Computed values

Q: What does r2SCAN+rVV10 give for Pb2CuO2Cl2 [I4/mmm]?
A: The hole mass (in the ab plane) is 0.47 m_e.